Crystal	Symmetry	Case	Method	Remark	Surface energy per unit area [J/m2]
GeO2	C2/m	(001) surface, 6.0 Å film	SOGGA	doubtful: it includes the strain energy of another functional's geometry	0.6
D019 Fe3Ga	P63/mmc	(10-10) surface, 4.4 Å film	MACE-MPA-0 (machine-learned potential)	-	1.5
YCu4Al2(101) surface	I4/mmm	slab thickness = 11.9 Å	HISS	doubtful: it includes the strain energy of another functional's geometry	1.5
LaRuSbO6(11-20) surface	P312	slab thickness = 10.5 Å	hybrid DFT (HSE06)	doubtful: the cells may be in different spin or electronic states, so their differences needn't come from the stated change	1.3
AuAl	Pnma	(010) surface, 3.5 Å film	DFT (r2SCAN)	-	1.1
YPtZnAl2(100) surface	I4mm	slab thickness = 12.2 Å	r2SCAN+SOC	-	1.5
ZrGeO4	I41/a	(101) surface, 8.8 Å film	SevenNet-0 (machine-learned potential)	-	1.3
Ir2PdGa3(110) surface	P4/mmm	slab thickness = 4.1 Å	PET-OMat-S (machine-learned potential)	-	1.3
TiIr5(100) surface	Cmmm	slab thickness = 7.6 Å	DFT-PBEsol	-	3.4
IrPt	R-3m	(10-11) surface, 7.1 Å film	DFT-PBEsol	-	2.5
AgAsO3(110) surface	C2/m	slab thickness = 16.3 Å	HISS	doubtful: it includes the strain energy of another functional's geometry	0.6
LaIrRhSb2	P4/nmm	(100) surface, 4.6 Å film	vdW-DF-cx	doubtful: it includes the strain energy of another functional's geometry	1.0